{"compound": "clean monoclinic ZrO2(-111) slab", "system": "surface Zr atom (bonded to 6 O, and to C of the adsorbate; 0.9 Å below the adsorbate-free surface's top heavy atom) beside intact adsorbed GaEt3, coverage 0.75 × 10¹⁴ cm⁻²", "method": "r2SCAN ΔSCF on r2SCAN+rVV10 geometries", "remark": "its lab check passed, but had no case like this; its calibration, in a metal, may not carry over; less sure for a transition metal in a compound", "Zr 3d5/2 core ionization energy (relative to the vacuum level of the surface with no adsorbate, calibrated using one experimental peak) [eV]": 186.75}